Calculated properties

lone Cu adatom on Mo(110) with Cu substituting for one in four surface-layer atoms by r²SCAN+rVV10 (remark: this method missed its lab check on metal adatoms; the added element's arrangement is assumed) → adsorption energy referenced to the isolated gas-phase atom (negative if bound) -3.803 eV
single adsorbed Ru atom on Ru(0001) surface-alloyed with W to 25% of the top layer by RPBE (remark: the same calculation in r2SCAN+rVV10 missed its lab check on metal adatoms; the added element's arrangement is assumed) → adsorption energy referenced to the isolated gas-phase atom (negative if bound) -5.091 eV
single Mo adatom on a 1-ML pseudomorphic Pd overlayer on Cu(100) by RPBE (remark: the same calculation in r2SCAN+rVV10 missed its lab check on metal adatoms; the adatom is metastable, as it's lower once it enters or rearranges the surface; the adatom is partly embedded, or the surface buckles under it; functionals disagree on its spin; the added element's arrangement is assumed) → adsorption energy referenced to the isolated gas-phase atom (negative if bound) -3.188 eV
single Mo adatom on a 1-ML pseudomorphic Nb overlayer on W(110) by r²SCAN+rVV10 (remark: this method missed its lab check on metal adatoms; the added element's arrangement is assumed) → adsorption energy referenced to the isolated gas-phase atom (negative if bound) -3.921 eV
single Mo adatom on Co(0001) with Sn in a quarter of its top layer by r²SCAN+rVV10 (remark: this method missed its lab check on metal adatoms; the adatom is metastable, as it's lower once it enters or rearranges the surface; the added element's arrangement is assumed) → adsorption energy referenced to the isolated gas-phase atom (negative if bound) -3.517 eV